Simulation summary

| formula | system | method | in-plane strain perpendicular to the loading direction [%] |
|---|---|---|---|
| As2Se3 | two-dimensional (2D) nanosheet, uniaxial strain of -1.2% parallel to the shortest primitive vector | LDA | 0.630 |
| ordered W0.5Mo0.5Te2 | two-dimensional (2D) nanosheet, uniaxial strain of -1% parallel to the shortest primitive vector | PBEsol | 0.380 |
| MoTiWS6 | two-dimensional (2D) nanosheet, uniaxially strained in-plane by -1%, normal to a shortest lattice vector | PBE | 0.242 |
| ordered Hf0.5Zr0.5SnSe4 | two-dimensional (2D) nanosheet, uniaxial strain of -1.2% parallel to the shortest primitive vector | PBEsol | 0.426 |
| TiSn2Se6 | sheet, -3% uniaxial strain along a shortest lattice vector | PBE | 0.755 |
| ordered Bi2Se0.5Te2.5 | two-dimensional (2D) nanosheet, uniaxially strained in-plane by +1.2%, normal to a shortest lattice vector | PBEsol | -0.286 |
| SnHfSe4 | two-dimensional (2D) nanosheet, uniaxial strain of -1% parallel to the shortest primitive vector | PBE | 0.236 |
| MoNbS3Se | two-dimensional (2D) nanosheet, uniaxial strain of -1.5% parallel to the shortest primitive vector | PBE | 0.383 |
| HfPt2SSe5 | sheet, +1% uniaxial strain along a shortest lattice vector | PBE | -0.252 |
| ordered W0.5Mo0.5O3 | two-dimensional (2D) nanosheet, uniaxial strain of +1.2% parallel to the shortest primitive vector | PBE | -0.263 |
| YCI | sheet, +3% uniaxial strain in its plane, at right angles to a shortest lattice vector | LDA | -0.308 |
| ordered Hf0.5Ti0.5SeTe | two-dimensional (2D) nanosheet, uniaxial strain of +1.5% parallel to the shortest primitive vector | PBE | -0.321 |
| TaTeSe | sheet, +0.8% uniaxial strain in its plane, at right angles to a shortest lattice vector | r2SCAN | -0.262 |
| TiSnS4 | sheet, +1.5% uniaxial strain along a shortest lattice vector | PBE | -0.408 |
| ordered Ge2PBr0.5Cl0.5 | two-dimensional (2D) nanosheet, uniaxially strained in-plane by +3%, normal to a shortest lattice vector | PBEsol | -0.381 |
| MoW2S3Se3 | two-dimensional (2D) nanosheet, uniaxially strained in-plane by +1.2%, normal to a shortest lattice vector | PBEsol | -0.217 |